Computed values

Formula	Space group	Theory	Volume [A^3/atom]
SnNbGe2	P3m1, #156	PET-OMAD-S (machine-learned potential)	26.3